Simulation summary

Q: What does r²SCAN give for Pd<sub>i</sub> diffusion in hexagonal La<sub>2</sub>O<sub>3</sub> (path: the lowest for long-range travel within one plane, charge +2) (remark: a rival form or path lies close; not checked against measurements)?
A: The activation volume for migration (positive when the barrier increases with pressure) is 7.4 Å³, the dE_m/dε for in-plane biaxial strain, (001) plane (ε > 0 in tension) is 62 meV/%, the lower limit over orientations of the slope of hopping barrier versus tensile strain, uniaxial loading along [100] is -21 meV/% and the max. dE_m/dε over orientations (uniaxial stress ∥ [100], tensile ε > 0) is 44 meV/%.

Task: estimate the r²SCAN result for Nb on Ga's site in CuAu-ordered GaAlAs2 (P-4m2) (an ordered alloy).
Answer: Q<sub>Bader</sub>(Nb), q = +2 1.48 e, Q<sub>Bader</sub>(Nb), q = +1 1.38 e and Q<sub>Bader</sub>(Nb), q = 0 1.23 e

Q: What does HSE06 ΔSCF on r2SCAN+rVV10 geometries give for a surface O atom (bonded to 2 Ga, and to Al of the adsorbate; level with the adsorbate-free surface's top heavy atom) beside reacted AlMe3 (split into C2H6Al (on Ga and O) and CH3 (on Ga)) on bare (010) face of beta-Ga<sub>2</sub>O<sub>3</sub> (coverage 0.73 per nm²) (remark: its lab check passed, but had no case like this; the surface is metastable, as it has a lower form; other products may be lower)?
A: The O 1s core-level binding energy (CLBE, from the surface's pre-adsorption vacuum level, aligned to one measured peak) is 536.79 eV and the E<sub>B</sub>(O 1s) − E<sub>B</sub>(substrate O 1s) is 0.49 eV.

Q: What does TASK on r2SCAN geometries give for GaAlAs<sub>2</sub> (P-4m2) doped with silicon to 6.8×10²⁰ cm⁻³ (6.25% of the gallium sites) (ordered alloy, periodic array of neutral dopants, at the undoped r2SCAN lattice, no spin-orbit coupling) (remark: the same calculation in HSE06 missed its lab check)?
A: The calculated band-gap change ΔE<sub>g</sub> for jellium electron doping of the pure host to the same carrier concentration is -0.017 eV.